Computed values

At the transition-state theory on r2SCAN+rVV10 with PBEsol's prefactor level, a single Ru atom adsorbed on a pseudomorphic Co bilayer on Cu(100) (remark: not checked against measurements; the added element's arrangement is assumed) shows a hopping rate per path in the easiest direction at 25 °C of 0.0022 s⁻¹, a hopping rate per path in the easiest direction at 100 °C of 2.4 s⁻¹, a hopping rate per path in the easiest direction at 250 °C of 7200 s⁻¹ and a hopping rate per path in the easiest direction at 400 °C of 600000 s⁻¹.